DFT results

Formula & Functional & Remark & Electronic dielectric constant & Static dielectric constant \\
\hline
amorphous In61Si20Mg19 oxide & r2SCAN+rVV10 & a learned potential made the glass & 3.69 & 14.4 \\